DFT results

According to DFT (PBEsol), ZrTiC<sub>2</sub> (R-3m) has a frequency of the lowest Γ-point optical mode (negative values denote imaginary frequencies) of 225.3 cm^-1. According to MACE-MPA-0 (machine-learned potential), a sheet of TaSe2 (-0.75% uniaxial strain along a shortest lattice vector) has a frequency of the lowest Γ-point optical mode (negative values denote imaginary frequencies) of 129.7 cm^-1.